DFT results

Re(0001)/M′-fergusonite-structured YTaO$_4$(010)
functional: r2SCAN+rVV10
separation between the metal and substrate slabs: 2.20 Å

Cu(111)/C(110) (diamond type)
functional: r2SCAN+rVV10
separation between the metal and substrate slabs: 1.86 Å